When an ordered monolayer of the carboxylic acid C11H5F17O2 (R-COOH → RCOO* + ½ H2, R = 1H,1H,2H,2H-perfluorodecyl) on bare (100) surface of ZrN (2.73 molecules per nm², 2 per cell) is calculated with r2SCAN+rVV10 on rev-vdW-DF2 geometries (remark: not checked against measurements), the reaction energy per molecule (from the uncoated surface and the gas, negative if favourable) is -3.98 eV and the work function of the uncoated surface is 2.29 eV. When the ligand transfer F* + Sn(acac)2 → acac* + SnF(acac), which hands acac to a top Zn atom (originally bonded to 5 F) on ZnF2 (110) (1.65 nm² cell) is calculated with rev-vdW-DF2//r2SCAN+rVV10 (remark: not checked against measurements), the adsorption energy before reaction (negative if bound) is -1.87 eV and the reaction energy (from the separated reactants to the separated products) is -0.57 eV. When the gas-phase dissociation VCl3(NHMe) → VCl3 + NHMe is calculated with CCSD(T)//ωB97X-D3(BJ) (remark: not checked against measurements; some of this molecule's thresholds have a large triples correction), the bond dissociation energy at 0 K is 3.17 eV. We ran r2SCAN + T-matrix and Boltzmann transport on Ta(Ga) in zinc-blende GaAs (space group #216) (charge +2, no free-carrier scattering, 1e20 defects/cm³) (remark: this method missed its lab check on dopants that give free carriers; the defect's scattering is probably a little low) and found that its lattice thermal conductivity at 200 K is 27.7 W/(m K), its lattice thermal conductivity at 400 K is 16.8 W/(m K) and its lattice thermal conductivity at 600 K is 12.2 W/(m K).